Simulation summary

SG4 run on In3GaP2Sb2 (Cm) finished: shear modulus (Hill average) = 25.91 GPa, Young's modulus (Hill average) = 67.22 GPa, Poisson's ratio (Hill average) = 0.297, Vickers hardness (empirical estimate) = 3.912 GPa, longitudinal speed of sound in a polycrystal = 4.108 km/s, transverse speed of sound in a polycrystal = 2.207 km/s
MACE-MPA-0 (machine-learned potential) run on yttrium scandium indium nitride (YScIn2N4) (R-3m) finished: shear modulus (Hill average) = 75.54 GPa, Young's modulus (Hill average) = 191.1 GPa, elastic constant C11 = 284.6 GPa, elastic constant C12 = 94.79 GPa, elastic constant C13 = 67.78 GPa, elastic constant C33 = 209.6 GPa
PET-OMat-S (machine-learned potential) run on mercury zinc cadmium selenide (HgZnCdSe3) (Cc) finished: shear modulus (Hill average) = 18.28 GPa, Young's modulus (Hill average) = 48.45 GPa, highest zone-centre vibration of the computed cell = 194.3 cm⁻¹, energy of mixing from HgZn2Se3 and HgCd2Se3 in the Cc structure = 2.016 meV/atom, Poisson's ratio (Hill average) = 0.325, longitudinal speed of sound in a polycrystal = 3.399 km/s
DFT-PBEsol run on strontium copper oxide (SrCu3O4) (Cmmm) (remark: doubtful) finished: shear modulus (Hill average) = 39.84 GPa, Young's modulus (Hill average) = 104.7 GPa, Poisson's ratio (Hill average) = 0.314, longitudinal speed of sound in a polycrystal = 5.216 km/s, transverse speed of sound in a polycrystal = 2.715 km/s, elastic Debye temperature = 383.3 K
PET-OMat-S (machine-learned potential) run on vanadium arsenide (VAs4) (C2/c) finished: shear modulus (Hill average) = 45.89 GPa, Young's modulus (Hill average) = 113.8 GPa, Poisson's ratio (Hill average) = 0.240, longitudinal speed of sound in a polycrystal = 4.787 km/s, transverse speed of sound in a polycrystal = 2.799 km/s, elastic Debye temperature = 341.1 K
MACE-MPA-0+D3(BJ) (machine-learned potential) run on RbCdIrBr6 (P312) finished: shear modulus (Hill average) = 6.36 GPa, Young's modulus (Hill average) = 16.65 GPa, elastic constant C11 = 34.77 GPa, elastic constant C12 = 17.62 GPa, elastic constant C13 = 9.92 GPa, elastic constant C33 = 11.91 GPa
DFT (LDA) run on potassium sodium selenide (KNaSe) (F-43m) finished: shear modulus (Hill average) = 8.80 GPa, Young's modulus (Hill average) = 23.49 GPa, highest zone-centre vibration of the computed cell = 190.1 cm⁻¹, Poisson's ratio (Hill average) = 0.335, longitudinal speed of sound in a polycrystal = 3.680 km/s, transverse speed of sound in a polycrystal = 1.835 km/s
rev-vdW-DF2 run on Cs6Au4BrCl (I4/mmm) finished: shear modulus (Hill average) = 9.24 GPa, Young's modulus (Hill average) = 22.87 GPa, highest zone-centre vibration of the computed cell = 106.5 cm⁻¹, Poisson's ratio (Hill average) = 0.237, longitudinal speed of sound in a polycrystal = 2.106 km/s, transverse speed of sound in a polycrystal = 1.236 km/s